First-principles data

According to RPBE//rev-vdW-DF2, H transfer from adsorbed N2H4 to adsorbed acac, giving Hacac* + NH2NH*, on Ru(10-15) (Hacac: acetylacetone (enol), acac: acetylacetonate) has an activation energy relative to the separately adsorbed reactants of 0.47 eV.

At the optB88-vdW//rev-vdW-DF2 level, the reaction CH2CHCH(CH2)O* + O* → CH2CH(O)CHCH* + OH* on Mo(110) (remark: the same calculation in rev-vdW-DF2 missed its lab check) shows an activation energy relative to the separately adsorbed reactants of 1.33 eV.